At the HSE06 with spin–orbit coupling level, electrons in WTeO6 in R-3 shows a S (300 K, doping 1e+18 cm⁻³) of -519 uV/K, a S (300 K, doping 1e+19 cm⁻³) of -322 uV/K, a S (300 K, doping 1e+20 cm⁻³) of -143 uV/K and a S (300 K, doping 1e+21 cm⁻³) of -38 uV/K.
According to r2SCAN with spin–orbit coupling, electrons in CdGeN2 in I-42d has a S (300 K, doping 1e+18 cm⁻³) of -249 uV/K, a S (300 K, doping 1e+19 cm⁻³) of -91 uV/K and a S (300 K, doping 1e+20 cm⁻³) of -25 uV/K.
According to HSE06 with spin–orbit coupling, holes in monoclinic SbB3O6 in C2, monoclinic has a S (300 K, doping 1e+18 cm⁻³) of 658 uV/K, a S (300 K, doping 1e+19 cm⁻³) of 460 uV/K, a S (300 K, doping 1e+20 cm⁻³) of 266 uV/K and a S (300 K, doping 1e+21 cm⁻³) of 93 uV/K.
At the HSE06 with spin–orbit coupling level, electrons in In(NH3)(NH2)F2 in P21/c shows a S (300 K, doping 1e+18 cm⁻³) of -391 uV/K, a S (300 K, doping 1e+19 cm⁻³) of -201 uV/K and a S (300 K, doping 1e+20 cm⁻³) of -62 uV/K.
According to r2SCAN with spin–orbit coupling, holes in monoclinic ZrCu2Se3 in C2/m, monoclinic (remark: The undoped crystal's own electrons and holes change the coefficient by 10 μV/K or more up to 10¹⁸ per cm³ at 600 K and up to 10¹⁹ at 900 K, and the second set's often at heavier doping and lower temperature too. Those values, of which some even have their sign reversed, hang on the gap, and on giving electrons and holes the same relaxation time. r2SCAN usually makes a gap too narrow. HSE06 gives these bands a gap of 1.01 eV) has a S (300 K, doping 1e+18 cm⁻³) of 461 uV/K, a S (300 K, doping 1e+19 cm⁻³) of 270 uV/K, a S (300 K, doping 1e+20 cm⁻³) of 125 uV/K and a S (300 K, doping 1e+21 cm⁻³) of 76 uV/K.
At the HSE06 with spin–orbit coupling level, holes in YSc3O6 in P21/m shows a S (300 K, doping 1e+18 cm⁻³) of 560 uV/K, a S (300 K, doping 1e+19 cm⁻³) of 363 uV/K, a S (300 K, doping 1e+20 cm⁻³) of 176 uV/K and a S (300 K, doping 1e+21 cm⁻³) of 39 uV/K.
At the HSE06 with spin–orbit coupling level, holes in PbTi(PO4)2 in C2/c shows a S (300 K, doping 1e+18 cm⁻³) of 743 uV/K, a S (300 K, doping 1e+19 cm⁻³) of 545 uV/K, a S (300 K, doping 1e+20 cm⁻³) of 346 uV/K and a S (300 K, doping 1e+21 cm⁻³) of 148 uV/K.
At the HSE06 with spin–orbit coupling level, electrons in tetragonal Ni2TiMgSb2 in I-42d, tetragonal shows a S (300 K, doping 1e+18 cm⁻³) of -569 uV/K, a S (300 K, doping 1e+19 cm⁻³) of -372 uV/K, a S (300 K, doping 1e+20 cm⁻³) of -187 uV/K and a S (300 K, doping 1e+21 cm⁻³) of -60 uV/K.